Computed values

When O at the Σ5 (001) twist boundary in face-centred cubic Cu (one segregated atom for every 0.64 nm² of boundary) is calculated with PBEsol (remark: the same calculation in r2SCAN missed its lab check), the E_seg at the most stable segregation site, relative to an interstitial site in bulk Cu (negative if bound) is -0.82 eV.
When O segregant at the coincidence interface between Cu(111) and β-Si3N4(0001) (substitutional at the most loosely packed Cu site, 0.50 nm² per solute, 9:1 supercell matching, rotation 0°, in-plane strain in Si3N4 of -0.3% and -0.3%) is calculated with r2SCAN (remark: not checked against measurements; an idealized interface, with no sites tried inside the Si3N4), the segregation energy relative to an interstitial site in bulk Cu (negative = favorable segregation) is -0.48 eV.
When hydrogen at the coincidence-lattice interface of copper (111) with the nitrogen-terminated (0001) face of WC-type TaN (0.66 nm² of interface per solute atom, surface cell ratio 4:3, relative rotation 30°, residual TaN strain -0.6% / -0.6%) is calculated with RPBE (remark: not checked against measurements; an idealized interface, with no sites tried inside the TaN), the E_seg at the most stable segregation site, relative to an interstitial site in bulk Cu (negative if bound) is 0.04 eV.
When B segregant at the N-terminated Cu(111)/TiN(111) coincidence interface (energetically preferred interstitial site, solute coverage of one atom per 0.66 nm², surface unit cells matched 4:3, relative rotation 30°, -2.4% and -2.4% strain on TiN) is calculated with r2SCAN (remark: not checked against measurements; an idealized interface, with no sites tried inside the TiN), the segregation energy relative to an interstitial site in bulk Cu (negative = favorable segregation) is -1.19 eV.